{"compound": "Hf3NiS6", "space_group": "R-3", "method": "Boltzmann transport with scattering in proportion to the density of states (r²SCAN's bands fitted to HSE06's, with spin-orbit coupling)", "Seebeck coefficient without doping at 300 K, with scattering in proportion to the density of states [μV/K]": -52, "Seebeck coefficient with 10²⁰ electrons per cm³ at 300 K, with scattering in proportion to the density of states [μV/K]": -42, "Seebeck coefficient with 10²⁰ holes per cm³ at 300 K, with scattering in proportion to the density of states [μV/K]": -48}